According to hybrid DFT (HSE06), the Si-site vacancy in the interface region of Al2O3 on a 4H-SiC(0001) substrate (0.8 Å into 4H-SiC from interface 1, the Si face (0001) against Al2O3, site bonded to 3 C + 1 O) (remark: one site in one model; a metastable level; the defect moves or rebonds away from this site; includes a wider rearrangement of the stack; not converged with the cell's size; this method missed its lab check) has a defect level (-2/-3) above EV of 4H-SiC of 0.75 eV, a -2/-3 transition level below the CBM of 4H-SiC of 2.39 eV, a Fermi level above the amorphous Al2O3 VBM at which charge states -2 and -3 have equal formation energy of 2.35 eV and a (-2/-3) charge transition level below the CBM of amorphous Al2O3 of 3.09 eV.